Simulation summary

| Formula | Symmetry | Functional | Result |
|---|---|---|---|
| tetragonal Ge2 Pd7 Sc1 | I4/mmm | r2SCAN meta-GGA | colour parameter L* 80; CIE 1976 a* coordinate -3; color parameter b* 1; chroma in the CIE L*a*b* colour space 3 |
| tetragonal Cl12 Fe1 Rb4 Te1 | P4/mmm | r²SCAN+U+rVV10 | tellurium electric field gradient (Vzz) 0.82 ×10²¹ V/m²; asymmetry parameter of the electric field gradient at Te 0.00 |
| monoclinic Ca1 Ge1 Ir1 O5 | C2/c | r2SCAN meta-GGA | electron DOS effective mass 4.1 m₀; effective density of states at the conduction band edge at 300 K 2.1e+20 cm^-3; energy offset of the next same-spin conduction band 1.91 eV; mh 1.6 m₀; valence band DOS mass 9.5 m₀; effective density of states in the valence band at 300 K 7.4e+20 cm^-3 |
| orthorhombic Ga2 Si3 Y3 | Cmcm | r2SCAN meta-GGA | colour parameter L* 76; CIE 1976 a* coordinate -1; color parameter b* 2; chroma in the CIE L*a*b* colour space 3 |